Computed values

| Crystal | Symmetry | System | Theory | Surface formation energy of the most favourable termination of the easiest face at the C-rich extreme [J/m^2] | Work function of the most stable termination of the lowest-energy surface in the C-rich limit [eV] |
|---|---|---|---|---|---|
| C2 Ta2 Ti1 | #15 | - | DFT (r2SCAN) | 2.09 | 4.02 |
| C1 N2 Os1 Re6 | #187 | rich: C | DFT (r2SCAN) | 1.22 | 6.87 |
| B2 C2 Hf1 Ta2 | #187 | rich: C | DFT (r2SCAN) | 2.75 | 6.39 |